## BaMg2O3 (Immm), -0.75% biaxial strain in the (010) plane
PBEsol results
longest distance from Mg to its first shell of neighbours: 2.116 Å
strain normal to the (010) plane: 0.548 %

## Mg3ZnCd (Imm2), at 2 GPa
r²SCAN results
longest distance from Mg to its first shell of neighbours: 3.323 Å
change in volume: -3.744 %

## orthorhombic Mg3ZnO4 (magnesium zinc oxide) (Pmmm, #47), at 4 GPa
r²SCAN results
longest distance from Mg to its first shell of neighbours: 2.095 Å
change in volume: -2.162 %

## monoclinic MgHfSiO5 (Cc, #9), at 12 GPa
r²SCAN results
longest distance from Mg to its first shell of neighbours: 2.074 Å
change in volume: -8.623 %

## monoclinic MgPb2I6 (magnesium lead iodide) (C2/m, #12), +3% uniaxial strain along [010]
r2SCAN+D3(BJ) results
longest distance from Mg to its first shell of neighbours: 3.035 Å
mean transverse strain: -0.861 %

## Ca4MgTe5 (Immm), +1% biaxial strain in the (001) plane
r²SCAN results
longest distance from Mg to its first shell of neighbours: 3.196 Å
strain normal to the (001) plane: -0.606 %

## Mg4Cd2TeSe5 (P1), -1% uniaxial strain along [001]
PBEsol results
longest distance from Mg to its first shell of neighbours: 2.756 Å
mean transverse strain: 0.355 %

## orthorhombic Mg2Cd3Se2Te3 (Imm2, #44)
r²SCAN results
longest distance from Mg to its first shell of neighbours: 2.785 Å